Calculated properties

r²SCAN run on bcc Mo Σ5 (001) twist grain boundary containing S, substituting for Mo 0.4 Å from the boundary plane, one solute atom per 0.99 nm² (remark: this method missed its lab check) finished: solute segregation energy, referenced to a substitutional site in bulk Mo (negative values favour segregation) = -2.13 eV